β-Si₃N₄(0001) functionalized with NH₂ at 6.0/nm² and NH at 6.0/nm², band of the Si-N stretch of NH2 bonded to Si (mixed with the motion of the slab's own bonds; 2 modes per cell) at the reacting site before the step N-MoF5* + NH3 → N-MoF4(NH2)* + HF (earlier: MoF6 binds at N-H and loses F as HF; one surface proton had also moved), 1.5 nm² cell / r²SCAN+rVV10 (remark: such values missed their lab check in r2SCAN+rVV10) / harmonic wavenumber (intensity-weighted mean) 866 cm-1 / harmonic wavenumber with D in place of H 822 cm-1
Ru(CH3C(O)CHC(CH2)O)(acac)2 adsorbed on Ru(0001) precovered with 15.7 Si per nm², 1.59 nm² cell, acac: acetylacetonate / r²SCAN+rVV10//rev-vdW-DF2 (remark: the same calculation in rev-vdW-DF2 missed its lab check on clean surfaces; the search may have missed a lower arrangement of the layer) / formation energy (against Ru(s), CH4(g), H2O(g) and H2(g)) 14.89 eV
wet-etch step in which aqueous OH⁻ breaks the SiHF-Si bond on a Si(100)-like edge of the H-capped Si10 cage, 3 further explicit waters, etchant at 1 mol/L, associative path / ωB97M-V/SMD//B3LYP-D4 (remark: this method missed its lab check; no saddle was found, so a constrained structure stands in for it) / Gibbs energy of the second transition state relative to the separated reactants (Si-Si breaks, 25 °C) -19.9 kJ/mol
amorphous SiO₂ with 4.1 OH/nm², reaction O-H* + Ru(EtCp)(dmpd) → O-Ru(EtCp)* + Hdmpd (Ru(EtCp)(dmpd) = (2,4-dimethylpentadienyl)(ethylcyclopentadienyl)ruthenium) at a full inhibitor layer of butylphosphonic acid (bound by BuPO3H2 + OH* → PC4H10O3* + H2O; 3.4 per nm²), less one molecule per cell,, 1.45 nm² cell / HSE06-D3(BJ)//r²SCAN+rVV10 (remark: not checked against measurements; an unconfirmed saddle; one patch of a glass that a learned potential made; the slab has a lower form) / transition-state energy (relative to the separated reactants) 1.00 eV / activation barrier (from the adsorbed state) 1.99 eV / shift of the transition-state energy by the inhibitor (inhibited less uninhibited surface, each at its best site) 1.56 eV
gas-phase reaction MoOF4 + SiH3OH → MoO(OSiH3)F3 + HF, second reactant: a molecular model of a lone silanol, in its smallest model; surface modeled: silica / PBE0-D3(BJ)//ωB97X-D3(BJ) (remark: not checked against measurements) / activation enthalpy at 298 K (from separated reactants, singlet path) 12.0 kJ/mol
MoI₄* + SiCl₃* → MoI₃* + SiCl₃I* step on the (112) surface of tetragonal MoSi₂ with Si termination / harmonic transition-state theory on r²SCAN+rVV10//rev-vdW-DF2 (remark: the same calculation in rev-vdW-DF2 missed its lab check on barriers; the surface itself rearranges; only an estimate, as no saddle converged) / log10 of the forward rate constant in s⁻¹ (200 °C, per site at unit coverages) -0.3 / log10 of the forward rate constant in s⁻¹ (300 °C, per site at unit coverages) 2.0 / log10 of the forward rate constant in s⁻¹ (400 °C, per site at unit coverages) 3.5 / log10 of the backward rate constant in s⁻¹ (300 °C, per site at unit coverages) 0.0
O dangling bond (backed by one Si) with F in place of the O near the interface of SiO2 on Si0.75Ge0.25(110) strained to Si, 5.8 Å into the amorphous SiO2 from interface 1 / r²SCAN (remark: one site in one model; shallow levels aren't counted) / stable charge across the gap of Si0.75Ge0.25 0.00 e
intermediate in the aqueous cleavage of the Si-N bond of Si(NH2)2(OH)-NH2 (a cluster model of silicon nitride) by water, 3 further explicit waters, in pure water, associative path; at this point: adduct / B3LYP-D4/C-PCM / Si-N distance (bond to the leaving group) 2.037 Å
anatase TiO2 (I41/amd), F on O's site next to interstitial H, charge +2, C1 but nearly Cs symmetry, local vibrational mode: the 2nd highest of 2, a bend or wag of H across its bond to O / r²SCAN (remark: the defect's name may not fit its relaxed structure) / share of the mode's kinetic energy (on the defect's H) 0.82 / share of the mode's kinetic energy (on an O 0.98 Å from the defect's H) 0.05 / angle of the motion from the c axis (for the defect's H) 87 degrees
lone Rh atom on a substrate-free pristine 1H-WS₂ single layer / r²SCAN+rVV10 (remark: this method missed its lab check) / binding energy (at its deepest site, against the free atom, positive if bound) 2.67 eV / energy relative to the free atom (at the transition state for passing through) 2.00 eV / energy relative to bulk Rh (at its deepest site) 3.11 eV / energy relative to bulk Rh (at the transition state for passing through) 7.79 eV
the gas-phase dissociation C5F12 → CF3CFCF2CF2CF3 + F, parent molecule: perfluoropentane / PBE0-D3(BJ)//ωB97X-D3(BJ) (remark: not checked against measurements) / bond dissociation energy at 0 K 4.70 eV
polar orthorhombic HfO₂ (space group Pca2_1) with 6.25% of the cations replaced by Al and 3.12% of the anions replaced by F, stress-free, one quasi-random Hf30Al2O62F2 cell, uniform polarization reversal with oxygen crossing the cation planes, through Pbcm / GGA-PBEsol (remark: not checked against measurements) / switching barrier 152.0 meV per formula unit / energy of the reversed state relative to the start, with the dopants left in place 5.6 meV per formula unit / spontaneous polarization (half the charge switched along c) 71.1 μC/cm²
heavily B-doped 4H-SiC (P6_3mc) with 2.78% substitution on the Si sublattice (1.3×10²¹ cm⁻³), periodic array of neutral dopants, site beside 4 C (hexagonal), at the undoped r2SCAN lattice, site symmetry 3m, no spin-orbit coupling / TASK on r²SCAN geometries (remark: not checked against measurements; another form is close in energy, and other methods may prefer it) / dopant scattering potential for holes (rms matrix element times cell volume, between states 0.79 Å⁻¹ apart and 0.27 eV from the band edge) 59 eV Å³
aqueous germanium–germanium bond oxidation in the GeHF₂–GeH₃ cluster model of Ge with HO₂⁻ as the oxidant, 3 further explicit waters, etchant at 1 mol/L, multistep oxidation / r²SCAN-D4/SMD//B3LYP-D4 (remark: this method missed its lab check; the change with temperature is unreliable; ωB97M-V's barriers for Ge and SiGe are far above those from measured etch rates) / log10 of the Eyring rate per bond in s⁻¹ (80 °C, 1 mol/L of etchant) 4.2
δ-AuSn, (10-11) top surface, current in that plane and perpendicular to [-12-10], single crystal with fully diffuse surfaces / r²SCAN + a Boltzmann size-effect model (remark: not checked against measurements; its bulk resistivity comes from a calculation that missed its lab check) / thin-film resistivity at 295 K (5 nm thick) 23.2 μΩ cm / thin-film resistivity at 295 K (10 nm thick) 17.8 μΩ cm / thin-film resistivity at 295 K (20 nm thick) 15.1 μΩ cm
interstitial Bi impurity in hydrogenated silicon carbonitride dielectric (amorphous SiCN:H, [H] = 39 at.%), charge 0, mean over cells' lowest sites / r²SCAN (remark: not checked against measurements; the glass is a bond-switching model; the glass settled further in some cells) / solution energy (against bulk Bi) 1.67 eV / solution energy (against a free Bi atom) -0.61 eV
wurtzite-type Al₀.₇₅Sc₀.₂₅N with zinc substituted on 2.08% and silicon on 2.08% of the cation sites, stress-free, one quasi-random Al34Sc12SiZnN48 cell / GGA-PBEsol / static permittivity perpendicular to c (at fixed strain) 9.69 / static permittivity along c (at fixed strain) 12.78
zincblende GeSi, Ir-on-Si substitution (IrSi) / HSE / zero phonon line (electron capture at charge +1) 0.67 eV
PtCl* → Pt* + Cl* on the Si-terminated PtSi(011) surface (b < a < c setting) / optB88-vdW//rev-vdW-DF2 (remark: the same calculation in rev-vdW-DF2 missed its lab check; an earlier saddle may be higher) / activation barrier from the adsorbed reactant 0.32 eV
4H-carborundum, interstitial N atom (Nᵢ), net spin 1 μB at charge 0 and 0 μB at charge -1, in a metastable form at charge -1 / DD-r²SCAN (remark: such values missed their lab check) / vertical emission energy if radiative (electron capture at charge 0) 0.16 eV / vertical photoionization energy (electron release from charge -1) 2.01 eV / vertical emission energy if radiative (hole capture at charge -1) 1.49 eV / vertical photoionization energy (hole release from charge 0) 3.34 eV
Sr2Pt2In (C2/c), r2SCAN structure, axes b < c < a / PBEsol + Boltzmann transport with a constant mean free path (remark: not checked against measurements) / transverse orbital magnetoresistance Δρ/ρ (averaged over three axes, with field times mean free path at 100 T nm) 2.9 % / transverse orbital magnetoresistance Δρ/ρ (averaged over three axes, with field times mean free path at 1000 T nm) 63 % / longitudinal orbital magnetoresistance Δρ/ρ (averaged over three axes, with field times mean free path at 100 T nm) 1.4 % / longitudinal orbital magnetoresistance Δρ/ρ (averaged over three axes, with field times mean free path at 1000 T nm) 31 %
clean Cu(111), reaction EtI → I* + C2H5* (EtI = iodoethane), 0.88 nm² cell / RPBE//r²SCAN+rVV10 (remark: not checked against measurements) / reaction energy (from the separated reactants to the adsorbed products) -0.14 eV
polar orthorhombic (Pca21) ZrO₂ with Ce on 12.5% of the cation sites, (111) film at -2% biaxial strain, one quasi-random Zr28Ce4O64 cell, single domain, axis 1 the long one and 3 along the polarization as counted from fluorite / GGA-PBEsol (remark: not checked against measurements) / piezoelectric constant d33,f of a clamped film (along its normal) -4.74 pm/V
cubic yttrium(III) oxide, F-on-O substitution (FO), charge 0, spin 1/2, about C1 symmetry, nucleus: Y with 6 O at 2.28 to 2.34 Å, 3.71 Å from the atom with the most spin / DD-PBE0 on HSE06 geometries (remark: hardly checked against measurements for such a metal; this charge is never the stable one; the orbital term is left out, and may be large; the isotropic part lacks core polarization) / isotropic ⁸⁹Y hyperfine coupling a -26.1 MHz / axial ⁸⁹Y hyperfine coupling b (A∥ = a + 2b) -1.44 MHz
copper–silver neutral-atom pair in isolation, lowest electronic state found, relative to the separate atoms / scalar-relativistic CCSD(T) (remark: not checked against measurements) / interaction energy (1.5 Å apart) 13.65 eV / interaction energy (1.6 Å apart) 7.795 eV / interaction energy (1.8 Å apart) 1.640 eV / interaction energy (2 Å apart) -0.801 eV / interaction energy (2.2 Å apart) -1.644 eV
the gas-phase ligand exchange MoI4 + SiH2Cl2 → MoClI3 + SiH2ClI / PBE0-D3(BJ)//ωB97X-D3(BJ) (remark: not checked against measurements) / activation enthalpy at 298 K (from separated reactants, triplet path) 70.3 kJ/mol
bare RuAl(110), surface Ru atom (bonded to 6 Al and 4 Ru, and to O and Ru of the adsorbate; 0.1 Å below the adsorbate-free surface's top heavy atom; one of 2 alike) beside reacted RuO4 (split into O2Ru (on Al and Ru) and 2 × O (on Al and Ru)), coverage 1.00 per nm² / RPBE ΔSCF on r²SCAN+rVV10 geometries (remark: its lab check passed, but had no case like this; its calibration, in a metal, may not carry over; other products may be lower) / core-level Ru 3d5/2 binding energy (from the Fermi level, calibrated to one measured line) 279.03 eV
IrSb (P63/mmc), r2SCAN structure / r²SCAN + Boltzmann transport with a constant mean free path (remark: not checked against measurements; the lattice has imaginary phonons at 295 K in one or more functionals) / transverse orbital magnetoresistance Δρ/ρ (averaged over three axes, with field times mean free path at 100 T nm) 0.60 % / transverse orbital magnetoresistance Δρ/ρ (averaged over three axes, with field times mean free path at 1000 T nm) 20 % / longitudinal orbital magnetoresistance Δρ/ρ (averaged over three axes, with field times mean free path at 100 T nm) 0.15 % / longitudinal orbital magnetoresistance Δρ/ρ (averaged over three axes, with field times mean free path at 1000 T nm) 4.7 %
polar orthorhombic (Pca21) Hf0.5Zr0.5O2 with Zn on 9.38% of the cation sites and compensating vacancies on 4.69% of the O sites, stress-free, one quasi-random Zr15Hf14Zn3O61 cell / DFT-LDA (remark: not checked against measurements) / mean optical permittivity 5.22
wurtzite-phase Al₀.₆₇Sc₀.₃₃N (0001) layer between two grounded Ta-terminated TaN (111) contacts, 8 cation planes thick, ordered alloy with zigzag chains of the rarer cation, rock-salt TaN strained to fit the film, abrupt single-domain model / RPBE on r²SCAN+rVV10 geometries (remark: the same calculation in HSE06 missed its lab check; the electrode is strained by up to 5.4%; a band edge is near the Fermi level in r2SCAN+rVV10, so carriers may spill into the film) / electron barrier (interface that the polarization points away from) 0.69 eV / electron barrier (interface that the polarization points toward) 0.02 eV / hole barrier (interface that the polarization points away from) 2.04 eV / hole barrier (interface that the polarization points toward) 2.72 eV
3C-SiC (space group F-43m) with 1.56% of the Si atoms replaced by Ga (7.6×10²⁰ cm⁻³), periodic array of neutral dopants, at the undoped r2SCAN lattice, no spin-orbit coupling / r²SCAN (remark: the same calculation in HSE06 missed its lab check) / calculated change in the band gap (undoped host with as many holes in jellium) 0.019 eV / optical effective mass (undoped host with as many holes in jellium) 0.690 m_e / unscreened plasma energy (undoped host with as many holes in jellium) 1.23 eV
the aqueous equilibrium [TiF(H2O)5]³⁺ + F⁻ ⇌ [TiF2(H2O)4]²⁺ + H2O / DLPNO-CCSD(T)/CBS//B3LYP-D4 plus ωB97M-V/SMD solvation with no outer waters (remark: the same calculation in ωB97M-V/SMD missed its lab check; the method's mean absolute error on like measurements is 9.5 log units) / log10 of the binding constant at 25 °C 37.6